Calculated properties

[HSE06@PBE] Mg2SSe(11-20) slab (R3m, #160), 10.1 Å thick layer: E_vac − E_CBM = 2.89 eV
[PBEsol] dimagnesium silicide (Mg2Si), slab cut parallel to the (111) plane, roughly 15 Å in thickness, outermost Mg sites occupied by Ca: E_vac − E_CBM = 1.84 eV
[HSE06@PBE] GaAlN2(11-20) slab (P3m1, #156), 4.8 Å thick layer: E_vac − E_CBM = 3.60 eV
[r2SCAN+D3(BJ)] SrCaSbI (P4/mmm), (110) surface, 16.5 Å film: E_vac − E_CBM = 2.97 eV
[PBE] vacancy-ordered double perovskite rubidium hexachlorotitanate(IV), (111) face, 5.9 Å thick layer: E_vac − E_CBM = 4.47 eV
[HSE06@PBE] KO3Cl, slab cut parallel to the (010) plane, roughly 8 Å in thickness, outermost O sites occupied by S: E_vac − E_CBM = 2.26 eV
[LDA] calcium molybdenum oxide (CaMoO4), slab cut parallel to the (001) plane, roughly 8 Å in thickness, outermost O sites occupied by S: E_vac − E_CBM = 5.07 eV
[r2SCAN] LiC(010) slab (Immm, #71), 9.6 Å thick layer: E_vac − E_CBM = 3.14 eV
[r2SCAN] ScAgP2S6 (P-31c, #163), free-standing 2D crystal, 1-layer: E_vac − E_CBM = 4.07 eV
[vdW-DF-C09] rock-salt potassium hydride(110) slab, 15.9 Å thick layer: E_vac − E_CBM = 0.41 eV
[r2SCAN+D3(BJ)] 3C-SiC (F-43m), (110) surface, 6.2 Å film, hydrogen-capped: E_vac − E_CBM = 2.50 eV
[HSE03] GaBAs2(11-20) slab (R3m, #160), 7.4 Å thick layer: E_vac − E_CBM = 4.17 eV